| Formula | Symmetry | System | Theory | Remark | ¹⁷O isotropic hyperfine coupling constant [MHz] | ¹⁷O anisotropic HFCC A_aniso (A∥ = A_iso + 2A_aniso) [MHz] | ¹⁷O NQCC [MHz] | Voronoi atomic spin population ρ [electrons] |
|---|---|---|---|---|---|---|---|---|
| alpha-Al2O3 | R-3c | Mo on Al's site, charge -1, spin 1, about C3 symmetry, nucleus: O with 4 Al at 1.85 to 1.98 Å, 3.8 Å from the atom with the most spin, mean of 3 alike | DD-PBE0 on HSE06 geometries | - | -0.89 | -0.22 | 2.38 | 0.001 |
| monoclinic HfO2 | - | tantalum atom occupying a hafnium lattice site neighboring the nitrogen interstitial, charge +1, spin 1/2, about C1 symmetry, nucleus: O with 4 Hf at 2.13 to 2.29 Å, 2.79 Å from the atom with the most spin | DD-PBE0 on HSE06 geometries | this charge is never the stable one | -5.25 | -2.12 | -0.81 | 0.012 |